YLaO3 (space group R32) / r2SCAN meta-GGA / lowest zone-centre optic mode frequency (negative when imaginary): 118.0 cm^-1 / κ_l,avg (300 K): 5.394 W/m-K / κ_ph(300 K) perpendicular to the c axis: 5.916 W/m-K / c-axis lattice thermal conductivity at 300 K: 4.351 W/m-K / κ_l,avg (300 K, no isotope scattering): 5.395 W/m-K
CaRh2GeP (space group I4mm) / PET-OMAD-S (machine-learned potential) / bulk modulus B: 120 GPa
Sn4Si3C (space group P3m1) / HSE06 hybrid DFT / ΔH_f: 0.48 eV per atom
Y5AsSb4 (space group I4/mmm, tetragonal) / GGA-PBEsol / cell length a: 4.282 Å / length of lattice vector c: 30.21 Å / D_calc: 6.035 g cm⁻³ / mean nearest-neighbour distance: 2.975 Å